{"compound": "zinc-blende BP", "space_group": "F-43m, no. 216", "system": "substitutional Ru on the B site, charge +1", "method": "PBEsol (partly with r²SCAN force constants) + T-matrix", "remark": "not checked against measurements; from a small supercell, whose images affect the defect strongly", "ν_res for phonon scattering [THz]": 3.7}
{"compound": "2H-AlN", "system": "substitutional Cr on the Al site, charge +1, 2 unpaired electrons", "method": "HSE06 (partly with r²SCAN force constants) + T-matrix", "remark": "not checked against measurements; the defect's scattering is probably a little low; a weak resonance can come from the cell's size; leaves out scattering by the defect's spin or reorientation", "ν_res for phonon scattering [THz]": 5.8}
{"compound": "wurtzite GaN", "space_group": "P63mc", "system": "Pt on Ga's site, neutral, 3 unpaired electrons", "method": "HSE06 (partly with r²SCAN force constants) + T-matrix", "remark": "not checked against measurements; leaves out scattering by the defect's spin or reorientation", "ν_res for phonon scattering [THz]": 2.2}
{"compound": "3C-SiC", "space_group": "F-43m", "system": "K on C's site, charge +3", "method": "HSE06 (partly with r²SCAN force constants) + T-matrix", "remark": "not checked against measurements; the defect's scattering is probably a little low; a weak resonance can come from the cell's size; from a small supercell, whose images affect the defect strongly", "ν_res for phonon scattering [THz]": 3.2}
{"compound": "zinc-blende BN", "system": "Fe interstitial, charge +2", "method": "PBEsol (partly with r²SCAN force constants) + T-matrix", "remark": "not checked against measurements; the defect's scattering is probably a little low; a weak resonance can come from the cell's size; from a small supercell, whose images affect the defect strongly; rough, as an atom is too loosely held to be harmonic", "ν_res for phonon scattering [THz]": 2.0}
{"compound": "beta-Si3N4", "space_group": "P63/m, no. 176", "system": "substitutional Ga on the Si site, charge -1", "method": "r²SCAN + T-matrix", "remark": "not checked against measurements; the defect's scattering is probably a little low; a weak resonance can come from the cell's size; this method makes the pure crystal's conductivity far too high", "ν_res for phonon scattering [THz]": 5.1}
{"compound": "c-Si", "system": "substitutional Tl, charge -1", "method": "HSE06 (partly with r²SCAN force constants) + T-matrix", "remark": "not checked against measurements", "ν_res for phonon scattering [THz]": 1.8}
{"compound": "C", "space_group": "Fd-3m, no. 227", "system": "substitutional I, charge +1", "method": "HSE06 (partly with r²SCAN force constants) + T-matrix", "remark": "not checked against measurements; from a small supercell, whose images affect the defect strongly; the force constants are rough", "ν_res for phonon scattering [THz]": 5.7}